First-principles data

SnCu4Ag [No. 216], neutral silver vacancy, 24-atom simulation cell by PBEsol → density of states within about 0.4 eV of the Fermi energy 0.395 states/eV per atom
TaNb3V2C3 [P3m1], neutral C vacancy (next to 3 Ta and 3 V), 36-atom cell by HSE06 → density of states within about 0.4 eV of the Fermi energy 0.391 states/eV per atom
L12 TiPd3 [Pm-3m], Fe substituting for Ti, 1 in 8 by HSE12s (remark: doubtful) → density of states within about 0.4 eV of the Fermi energy 0.194 states/eV per atom
Sr3Au2 [R-3] by PBEsol → density of states within about 0.4 eV of the Fermi energy 0.678 states/eV per atom
Fe5Ge3 [No. 193], nickel substitutional on iron (8-fold site), 1-in-20 replacement by r2SCAN+rVV10 → density of states within about 0.4 eV of the Fermi energy 0.666 states/eV per atom, spin polarization around the Fermi energy -49.78 %, total spin moment per cell 45.8 Bohr magnetons, highest spin moment of any atom 2.842 Bohr magnetons
ZnNaK2F6 [No. 87] by vdW-DF-C09 → density of states within about 0.4 eV of the Fermi energy 0.727 states/eV per atom
PbAgNa2Cl6 [No. 146] by r2SCAN+SOC → density of states within about 0.4 eV of the Fermi energy 0.263 states/eV per atom
Mo7V [No. 123] by PBEsol → density of states within about 0.4 eV of the Fermi energy 0.566 states/eV per atom
V3Ti3Zr2N4 [No. 6] by vdW-DF3-opt1 → density of states within about 0.4 eV of the Fermi energy 0.654 states/eV per atom
PdZrSb [No. 62] by HISS → density of states within about 0.4 eV of the Fermi energy 0.337 states/eV per atom
Ti2Hf5C7 [No. 2], boron substitutional on carbon (site 2 of 4), 1-in-14 replacement by r2SCAN → density of states within about 0.4 eV of the Fermi energy 0.161 states/eV per atom
AlCa3O [No. 221], sodium substitutional on calcium, 1-in-24 replacement by r2SCAN → density of states within about 0.4 eV of the Fermi energy 0.518 states/eV per atom
NiCo2Ir [No. 119] by MS-B86bl → density of states within about 0.4 eV of the Fermi energy 0.935 states/eV per atom, spin polarization around the Fermi energy -11.05 %, highest spin moment of any atom 1.932 Bohr magnetons
ZnZrSc2 [No. 123], neutral zirconium on the zinc site, 32-atom simulation cell by r2SCAN → density of states within about 0.4 eV of the Fermi energy 1.157 states/eV per atom
NbSiSe [No. 129], zinc substitutional on silicon, 1-in-8 replacement by rev-vdW-DF2 → density of states within about 0.4 eV of the Fermi energy 0.435 states/eV per atom
AsSb5 [No. 8] by r2SCAN+D4 → density of states within about 0.4 eV of the Fermi energy 0.127 states/eV per atom